DFT results

low-cristobalite AlPO4 (space group C2221), (110) surface, 5.1 Å film / LAK (remark: doubtful: it includes the strain energy of another functional's geometry) / surface energy γ 0.76 J/m^2
tetradymite Bi2Te2S, arsenic replacing tellurium (As_{Te}), substitution level 1/14 / r2SCAN+D3(BJ) / lattice parameter along the a axis 4.239 Å / unit-cell parameter c 30.10 Å / average distance from the dopant site to its 3 nearest neighbors 2.791 Å / change in average atomic volume -1.921 %
Pt2Au (space group No. 139), (110)-oriented surface, 7.9 Å thick film / optB88-vdW (remark: doubtful: it includes the strain energy of another functional's geometry) / surface energy γ 1.76 J/m^2
GaBNP (space group No. 26), aluminum replacing boron (Al_{B}), substitution level 1/8 / DFT-r2SCAN / ΔE_sub -1.00 eV
ordered InP0.25As0.75 (space group No. 31), (100)-oriented surface, 8.5 Å thick film / PBEsol+D3 / conduction band minimum below the vacuum level 4.07 eV
Nb2FeGa3 (space group No. 194) / PET-OMat-S (machine-learned potential) / bulk modulus B 145 GPa
Cu2SnBr6, neutral antisite copper on the tin sublattice (Cu_{Sn}) in a sheet, 36 atoms per supercell / DFT-HSE06 / ionization energy 6.72 eV
Co3Ga2Ge (space group No. 65), arsenic replacing germanium (As_{Ge}), substitution level 1/4 / DFT (LDA) / D(E) averaged from about 0.4 eV below to about 0.4 eV above E_F 0.684 states/eV per atom / spin polarization near the Fermi level 2.58 % / total magnetic moment per cell 5.693 μB / largest atomic spin magnetic moment 0.497 μB
LaNi4Cu (space group P-6m2) / DFT-r2SCAN / D(E) averaged from about 0.4 eV below to about 0.4 eV above E_F 0.767 states/eV per atom / spin polarization near the Fermi level -43.03 % / largest atomic spin magnetic moment 0.335 μB
yttrium zirconate (space group No. 12), (010)-oriented surface, 9.4 Å thick film / DFT-PBEsol / surface energy γ 1.23 J/m^2
CaPd2Au4 (space group No. 139), (101)-oriented surface, 12.7 Å thick film / r2SCAN+SOC (remark: doubtful) / D(E) averaged from about 0.2 eV below to about 0.2 eV above E_F 0.301 states/eV per atom
In2Ga3AlP4Sb2 (space group Cm) / PET-MAD-S 1.6 (machine-learned potential) / volume per atom 24.8 Å³/atom
Nb3MoCN2 (space group No. 71), (100)-oriented surface, 4.4 Å thick film / WC / theoretical E_gap 0.00 eV
In7Te (space group No. 225), neutral nitrogen at an interstitial site (N_{i}), Te-rich environment, 32 atoms per supercell / DFT-HSE06 (remark: doubtful: it includes the strain energy of another functional's geometry) / ΔE_f 2.08 eV
Np (space group P4/nmm), Y substituting for Np (site 2 of 2), 1 in 32 / DFT-r2SCAN / lattice parameter along the a axis 4.597 Å / unit-cell parameter c 3.491 Å / average distance from the dopant site to its 4 nearest neighbors 2.859 Å / change in average atomic volume 1.627 %
AgSn5 (space group No. 69), neutral tin vacancy (V_{Sn}) (13-fold site), Ag-rich environment, 24 atoms per supercell / PET-OMAD-S (machine-learned potential) / ΔE_f 0.67 eV